Calculated properties

Q: What does hybrid DFT (HSE06) give for RhCu2Al4 in Cmmm?
A: The lowest zone-centre optic mode frequency (negative when imaginary) is 101.7 cm⁻¹.

Task: estimate the DFT (r2SCAN) result for Mg2NiGaO6 in R3 ((0001) plane strained biaxially by -1%).
Answer: cell parameter a 4.969 angstrom, c-axis lattice parameter 13.26 angstrom, calculated density 4.798 g cm⁻³, average nearest-neighbor distance 1.900 angstrom, smallest first-neighbour distance of oxygen 1.856 angstrom and longest O bond length in the first coordination shell 2.105 angstrom

Q: What does DFT-PBEsol give for YbPt5 in Cm (-1% biaxial strain in the (001) plane)?
A: The cell parameter a is 8.942 angstrom, the lattice parameter b is 5.199 angstrom, the c-axis lattice parameter is 5.228 angstrom, the calculated density is 19.05 g cm⁻³, the average nearest-neighbor distance is 2.693 angstrom and the smallest first-neighbour distance of platinum is 2.591 angstrom.

Q: What does hybrid DFT (HSE06) give for LaPt2Zn2 in P4/mmm?
A: The average volume per atom is 19.7 A^3/atom.

Task: estimate the MACE-MPA-0 (machine-learned potential) result for Pb2Sn2SeS3 in Cmmm.
Answer: ΔEf -0.48 eV per atom

Task: estimate the r2SCAN+D3(BJ) result for C7H7NO2S4 in P2_1/c (remark: doubtful).
Answer: CBM effective mass 3.61 m0

Task: estimate the DFT-PBEsol result for LiAg2TaSe4 in I-4.
Answer: computed direct band gap 1.536 eV

Task: estimate the DFT (r2SCAN) result for Mg3Y4Co2 in P2/m (uniaxial strain ε = -0.75% along [100]).
Answer: density of electronic states g(E) within roughly 0.2 eV on either side of the Fermi level 0.793 states/eV per atom, strain energy 0.152 meV per atom and σ (uniaxial, tension positive) -0.247 GPa

Task: estimate the DFT (LDA) result for hexagonal tricobalt nitride (treated as non-magnetic).
Answer: density of electronic states g(E) within roughly 0.2 eV on either side of the Fermi level 1.702 states/eV per atom

Q: What does MACE-MPA-0 (machine-learned potential) give for PtNiCu3Al5 in P4mm?
A: The lowest zone-centre optic mode frequency (negative when imaginary) is 57.23 cm⁻¹.

Task: estimate the DFT (r2SCAN) result for MgAuP in P63/mmc (at 4 GPa).
Answer: computed band-gap energy 0.00 eV

Q: What does DFT-PBEsol give for In2Ga2Al3Sb7 in R3m?
A: The average volume per atom is 30.6 A^3/atom.

Q: What does DFT (r2SCAN) give for VFePdNi in P2/m (remark: doubtful)?
A: The average volume per atom is 12.9 A^3/atom.

Q: What does DFT-PBEsol give for ZrRuSi in Pnma?
A: The density of electronic states g(E) within roughly 0.4 eV on either side of the Fermi level is 0.543 states/eV per atom.

Q: What does hybrid DFT (HSE06) give for BaMgO2 in P4/mmm?
A: The compression modulus is 95 GPa.

Task: estimate the HSE06+D3 result for C14H14Cl2HgN2O in P-1 (remark: doubtful).
Answer: orientationally averaged effective hole mass (harmonic average) 3.184 m0